DFT results

AgBO2 [I-42d] by evGW@r²SCAN -> calculated minimum direct band gap 4.014 eV
Cu2InGaSe4 [I-42m] by r²SCANh -> calculated minimum direct band gap 0.768 eV
orthorhombic perovskite lanthanum yttrium oxide, under 9 GPa pressure by B3LYP -> calculated minimum direct band gap 6.701 eV
Al6As5Sb [P-4m2], under 2 GPa pressure by DFT (r2SCAN) -> calculated minimum direct band gap 1.368 eV
MgGeSb2O8 [C2/m] by DFT (LDA) -> calculated minimum direct band gap 0.742 eV
In2Ga2PSb3 [Cm], under 6 GPa pressure by DFT (PBEsol) -> calculated minimum direct band gap 0.443 eV
ZrSi3Ge4 [R3m] by hybrid DFT (HSE06) -> calculated minimum direct band gap 1.010 eV, hole effective mass mh* harmonically averaged over directions 0.241 m₀
tungsten trioxide [P4/nmm] by r²SCAN0 -> calculated minimum direct band gap 2.792 eV [observed: WO3 (P21/c): smallest direct gap 3.5 eV (direct optical gap, photoelectrochemical)]